Within r2SCAN, AgInF4 (R-3m) is found to have an atomic volume of 14 Å^3/atom.
Within r2SCAN, the (11-20) surface plane of Zr8NbPb3C6 (P6_3/mcm) is found to have a surface energy of 1.8 J m⁻².
Ag4TeO5 (P-1) was studied in r2SCAN, where its ΔHf equals -0.5 eV atom⁻¹.
Within r2SCAN, Ba2CuO2(BO3) (C2/m) is found to have a calculated minimum direct band gap of 1.02 eV.
Within diffusion Monte Carlo on cohesion (with LDA's fixed nodes, against r2SCAN+rVV10), Mg3Be4As4Se (R-3m) is found to have a ΔE_coh (DMC − DFT) of -0.31 eV atom⁻¹.
Fe4S3 (Pmma) was studied in r2SCAN+rVV10, where its ΔHf equals -0.4 eV atom⁻¹.
AlTiGeF9 (F23) was studied in r2SCAN, where its total magnetic moment per atom equals 0.0 μB/atom.
Within r2SCAN+D4, TiHg2 (P6/mmm) is found to have a largest atom-resolved magnetic moment of 1.37 μB, a magnetic polarization J of 0.00 T, an unsigned degree of spin polarisation at EF of 0.00 % and a magnetic energy difference ΔE = E_other − EFM (lowest-energy other order) of -15 meV per magnetic atom.